Simulation summary

Formula, Space group, Theory, Result
Al₂Zr₅Sc, "Pbam, no. 55", DFT (r2SCAN), shortest Zr–Al distance 3.07 Å; Zr–Zr nearest-neighbor distance 3.08 Å; shortest Sc–Al distance 3.09 Å
Ta4Mo3Pt, Pmmm, DFT (r2SCAN), shortest Ta–Mo distance 2.72 Å; shortest Ta–Pt distance 2.79 Å
Mo₄W₂Nb₂Ta, "C2/m, no. 12", DFT (r2SCAN), Mo–Mo nearest-neighbor distance 2.69 Å; shortest W–Mo distance 2.70 Å; Nb–Nb nearest-neighbor distance 2.76 Å; shortest Ta–Nb distance 2.79 Å
Ba₄NaB₁₀O₁₈BrF₂, "P2₁/c, no. 14", DFT (r2SCAN), shortest B–O distance 1.35 Å; shortest Na–F distance 2.26 Å; shortest Ba–F distance 2.61 Å; shortest Ba–O distance 2.66 Å; shortest Ba–Br distance 3.33 Å
K3TiBr7, Cm, r2SCAN+rVV10, shortest Ti–Br distance 2.51 Å; shortest K–Br distance 3.02 Å
Pt₄Ni₄Co₅, "I4/m, no. 87", DFT (r2SCAN), Ni–Ni nearest-neighbor distance 2.45 Å; Co–Co nearest-neighbor distance 2.46 Å; shortest Ni–Pt distance 2.53 Å
GaAu₃Sr₂, "Fmmm, no. 69", DFT (r2SCAN), shortest Au–Ga distance 2.55 Å; shortest Sr–Au distance 3.32 Å
ReSnF₆, "Fm3̄m, no. 225", DFT (r2SCAN), shortest Re–F distance 1.96 Å; shortest Sn–F distance 2.38 Å
CuO (copper monoxide), "I4/m, no. 87", DFT (r2SCAN), shortest Cu–O distance 1.94 Å
CoHgCl₄, "P4̄2c, no. 112", r2SCAN+U+rVV10, shortest Co–Cl distance 2.28 Å; shortest Hg–Cl distance 2.51 Å
Al₂TbGe₂, "P3̄m1, no. 164", DFT (r2SCAN), shortest Al–Ge distance 2.53 Å; shortest Tb–Ge distance 3.00 Å
BeCl₂·4H₂O, "P2₁/c, no. 14", r2SCAN+rVV10, shortest O–H distance 0.98 Å; shortest Be–O distance 1.61 Å; shortest H–Cl distance 1.99 Å
AgPtMgSc, "F4̄3m, no. 216", DFT (r2SCAN), shortest Mg–Pt distance 2.84 Å; shortest Sc–Ag distance 2.84 Å
AuPtSb, "C2/m, no. 12", DFT (r2SCAN), shortest Pt–Sb distance 2.66 Å; shortest Pt–Au distance 2.80 Å
Al₃Rh₂, "I4/mmm, no. 139", DFT (r2SCAN), shortest Rh–Al distance 2.54 Å
CsAsPo₂, "R3̄m, no. 166", r2SCAN+rVV10, shortest As–Po distance 3.01 Å; shortest Cs–Po distance 3.86 Å